Within DFT (r2SCAN), Hg3Zn2S5 [R3m] is found to have an E_form of -0.47 eV per atom.

cubic Laves phase LaAl2 [Fd-3m] was studied in DFT (PBEsol), where its E_form equals -0.51 eV per atom. As measured, it has a formation enthalpy of -36 kcal/mol (298 K).

Ba3OS2 [P-3m1] (P-3m1 order with 17% unlike pairs) was studied in DFT (LDA) (remark: doubtful: it includes the strain energy of another functional's geometry), where its E_form equals -2.35 eV per atom.

Within DFT (r2SCAN), Au5Zn4Si [P4/mmm] is found to have an E_form of -0.08 eV per atom.